Crystal  Space group  Case  Theory  Result
TiTa3NbC5  R3m  -2% uniaxial strain along [0001]  PET-OMat-S (machine-learned potential)  E_strained − E_unstrained 5.286 meV atom⁻¹; uniaxial stress (+ tensile, − compressive) -7.629 GPa
ordered Ga₀.₈₇₅Al₀.₁₂₅P  P3m1, #156  biaxially strained by -3% in the (0001) plane  PET-MAD-S 1.6+D3(BJ) (machine-learned potential)  E_strained − E_unstrained 23.78 meV atom⁻¹; average in-plane stress (tensile positive) -6.717 GPa
Hf2Zr3N5  R-3m  +2.4% uniaxial strain along [1-100]  PET-OMAD-S (machine-learned potential)  E_strained − E_unstrained 5.964 meV atom⁻¹; uniaxial stress (+ tensile, − compressive) 6.689 GPa
delta-molybdenum mononitride  P6₃mc, #186  ε = +3.6% along [0001], all other strain components zero  PET-OMAD-S (machine-learned potential)  E_strained − E_unstrained 24.77 meV atom⁻¹; uniaxial stress (+ tensile, − compressive) 21.70 GPa
Ge₃Si₂Sn  I4̄m2, #119  +1.2% shear, axes [100] and [001]  MACE-MPA-0 (machine-learned potential)  E_strained − E_unstrained 0.362 meV atom⁻¹; shearing stress 0.405 GPa
boron nitride  -  free-standing 2D crystal, +0.75% in-plane biaxial strain  Tersoff (force field)  E_strained − E_unstrained 3.375 meV atom⁻¹; mean in-plane stress (σxx + σyy)/2 (negative in compression) 2.621 N/m
wurtzite beryllium telluride  P6₃mc, #186  uniaxial [112̄0] strain of -0.75%  PET-OMat-S (machine-learned potential)  E_strained − E_unstrained 0.411 meV atom⁻¹; uniaxial stress (+ tensile, − compressive) -0.781 GPa
lithium zinc orthophosphate  I4̄, #82  uniaxial [001] strain of -2%  PET-OMat-S (machine-learned potential)  E_strained − E_unstrained 0.626 meV atom⁻¹; uniaxial stress (+ tensile, − compressive) -0.783 GPa
ordered Si₀.₅Ge₂.₅N₄  Pm, #6  uniaxial [001] strain of -0.75%  PET-OMat-S (machine-learned potential)  E_strained − E_unstrained 0.500 meV atom⁻¹; uniaxial stress (+ tensile, − compressive) -1.710 GPa
ordered Hf₀.₆Zr₀.₄N  R3̄m, #166  uniaxial [010] strain of +1.5%  PET-OMat-S (machine-learned potential)  E_strained − E_unstrained 2.484 meV atom⁻¹; uniaxial stress (+ tensile, − compressive) 4.460 GPa
ordered InSb₀.₅As₀.₅  P4̄m2, #115  uniaxial [001] strain of +1.5%  DFT-PBE  E_strained − E_unstrained 0.917 meV atom⁻¹; uniaxial stress (+ tensile, − compressive) 0.603 GPa
NiAs-type niobium(II) sulfide  -  biaxially strained by +3% in the (0001) plane  CHGNet 0.3.0 (machine-learned potential)  E_strained − E_unstrained 10.28 meV atom⁻¹; average in-plane stress (tensile positive) 2.698 GPa
2H-copper(I) gallium oxide  -  biaxially strained by +2% in the (0001) plane  DFT-PBEsol  E_strained − E_unstrained 7.325 meV atom⁻¹; average in-plane stress (tensile positive) 5.189 GPa
Nb6PtPd  P4/mmm  +1% biaxial strain in the (110) plane  PET-OMAD-S (machine-learned potential)  E_strained − E_unstrained 2.288 meV atom⁻¹; average in-plane stress (tensile positive) 2.198 GPa
CdSb₂Sn  R3m, #160  biaxially strained by -3% in the (0001) plane  SevenNet-l3i5 (machine-learned potential)  E_strained − E_unstrained 9.061 meV atom⁻¹; average in-plane stress (tensile positive) -1.352 GPa
HfTiO4  I-4m2  +1.5% biaxial strain in the (110) plane  DFT (LDA)  E_strained − E_unstrained 3.268 meV atom⁻¹; average in-plane stress (tensile positive) 2.998 GPa